Simulation summary

compound; case; functional; remark; passivation reaction energy (negative if exothermic) exchanging atoms with black P and Ge (Fermi level at mid-gap of Ge) [eV]
Ge dangling bond (backed by two Ge and one O) with P in place of the Ge near the interface of Al2O3 on Ge(001); 0.2 Å into the Ge from interface 2, the lower (001) face of Ge against Al2O3; HISS; "one site in one model; not checked against measurements"; -0.55
a Ge dangling bond (backed by two Ge and one O) with P in place of the Ge near the interface of HfO2 on Ge(001); 0.3 Å into the Ge from interface 2, the lower (001) face of Ge against HfO2; r2SCAN meta-GGA; "one site in one model; not checked against measurements"; 0.04